Formula & Case & Theory & Remark & Electromechanical coupling kt² [%] \\
\hline
wurtzite Al0.67Sc0.33N carrying Mg on the cation sublattice at 4.17% site occupancy and O on the anion sublattice at 4.17% site occupancy & zero pressure, one Al30Sc16Mg2N46O2 SQS & DFT (LDA) & the same calculation in r2SCAN+rVV10 missed its lab check & 33.1 \\
Sn-substituted wurtzite Zn0.67Mg0.33O (cation-site fraction 2.08%) with compensating cation vacancies (cation-site fraction 2.08%) & zero pressure, one Zn30Mg16SnO48 SQS & DFT-PBEsol & not checked against measurements; linear only in small strains; functionals disagree widely & 25.4 \\
anion-substituted WZ ZnO ([S] = 4.17% of anions) & Zn48O46S2 cell at its equilibrium lattice parameters & DFT (LDA) & not checked against measurements & 7.2 \\
wurtzite AlN with Ca on 16.7% of the cation sites and Hf on 16.7% of the cation sites & (0001) film at -1% biaxial strain, one quasi-random Al32Ca8Hf8N48 cell & DFT (LDA) & the same calculation in r2SCAN+rVV10 missed its lab check & 10.6 \\
Li/Si co-substituted wurtzite GaN with cation-site fractions of 4.17% Li and 8.33% Si & zero pressure, one Ga42Si4Li2N48 SQS & DFT-PBEsol & not checked against measurements & 1.6 \\
Zn/Ti co-substituted wurtzite Al0.67Sc0.33N with cation-site fractions of 4.17% Zn and 4.17% Ti & zero pressure, one Al28Sc16Ti2Zn2N48 SQS & r2SCAN+rVV10 & this method missed its lab check & 23.1 \\
Y-doped wurtzite AlN (16.7% of cations replaced), dopants in full columns along [0001] & Al40Y8N48 cell at its equilibrium lattice parameters & DFT (LDA) & the same calculation in r2SCAN+rVV10 missed its lab check & 10.1 \\
wurtzite GaN with Mg on 4.17% of the cation sites and Sn on 4.17% of the cation sites & stress-free, one quasi-random Ga44Mg2Sn2N48 cell & DFT-PBEsol & not checked against measurements & 1.8 \\
w-GaN:Fe with Fe at 8.33% of cation sites & zero pressure, one Ga44Fe4N48 SQS & DFT-r2SCAN & not checked against measurements & 1.3 \\
Mg/Ta co-substituted wurtzite AlN with cation-site fractions of 16.7% Mg and 8.33% Ta & film orientation (0001), +3% biaxial strain, Al36Mg8Ta4N48 simulation cell, one quasi-random structure & r2SCAN+rVV10 & this method missed its lab check & 27.2 \\
Zn/Ti co-substituted wurtzite AlN with cation-site fractions of 8.33% Zn and 8.33% Ti & film orientation (0001), -2% biaxial strain, Al40Zn4Ti4N48 simulation cell, one quasi-random structure & DFT-r2SCAN & the same calculation in r2SCAN+rVV10 missed its lab check & 4.0 \\
Ti-substituted wurtzite Al0.67Sc0.33N (cation-site fraction 18.8%) with compensating cation vacancies (cation-site fraction 6.25%) & zero pressure, one Al20Sc16Ti9N48 SQS & r2SCAN+rVV10 & this method missed its lab check & 44.3 \\